nitrogen in Immm (at 1.5 gigapascals) was studied in MS0 (remark: doubtful), where its hole mass (harmonic mean over directions) equals 4.453 m_e.
Within r²SCAN+D3(BJ), NbOBrI₂ in C2/m (ε_biax = +0.5% in the (010) plane) is found to have a hole mass (harmonic mean over directions) of 1.090 m_e, an energy relative to the unstrained cell of 0.060 meV/atom and a mean in-plane stress, positive in tension of 0.165 GPa.
Within rVV10, C₂H₆Cl₂SO in P2₁ (remark: doubtful) is found to have a hole mass (harmonic mean over directions) of 2.268 m_e.
Rb3NbSe2Te2 in Fmm2 was studied in TM, where its hole mass (harmonic mean over directions) equals 0.995 m_e.
CsK₂TlCl₄ in P2/m (ε_biax = +1% in the (010) plane) was studied in DFT-r2SCAN, where its hole mass (harmonic mean over directions) equals 1.890 m_e, its median energy of the optical transitions equals 9.472 eV, its energy relative to the unstrained cell equals 0.468 meV/atom and its mean in-plane stress, positive in tension equals 0.299 GPa.
Ga₂AlB₂As₅ in Cm (ε_biax = +1% in the (010) plane, all other strains zero) was studied in AK13, where its hole mass (harmonic mean over directions) equals 0.240 m_e.
Within HSE12s, GdVO4 in P2/c (on the lattice of GdTaO4) (remark: doubtful) is found to have a hole mass (harmonic mean over directions) of 1.880 m_e.
carbon tetrachloride in Fdd2 was studied in PBEsol+D3 (remark: doubtful), where its hole mass (harmonic mean over directions) equals 5.309 m_e.
carbonyl sulfide in R3m (at 4.5 gigapascals) was studied in rev-vdW-DF2, where its hole mass (harmonic mean over directions) equals 2.532 m_e.
selenium monosulfide in P1 (ε_biax = +3% in the (001) plane) was studied in rMGGAC (remark: doubtful), where its hole mass (harmonic mean over directions) equals 0.990 m_e.
karrooite (magnesium dititanate) (ε_biax = -0.8% in the (010) plane) was studied in GFN1-xTB (tight binding), where its hole mass (harmonic mean over directions) equals 0.760 m_e, its energy relative to the unstrained cell equals 0.925 meV/atom and its mean in-plane stress, positive in tension equals -1.873 GPa.
Within SG4, Ga₃Se₂S in P3m1 is found to have a hole mass (harmonic mean over directions) of 0.302 m_e.
Within optPBE-vdW, calcium hexafluorosilicate in R3̄ (remark: doubtful) is found to have a hole mass (harmonic mean over directions) of 8.076 m_e.
LaYAl₂O₆ in Imm2 was studied in DFT-PBEsol (remark: doubtful), where its hole mass (harmonic mean over directions) equals 1.025 m_e.
Within DFT-PBEsol, yttrium niobate in I4₁/amd is found to have a hole mass (harmonic mean over directions) of 1.493 m_e, a shear modulus (Hill average) of 42.61 GPa, a Young's modulus (Hill average) of 115.7 GPa, an elastic constant C11 of 236.0 GPa and an elastic constant C12 of 70.75 GPa.
ordered NaInS₁.₅Te₀.₅ in C2 was studied in AM05, where its hole mass (harmonic mean over directions) equals 0.642 m_e.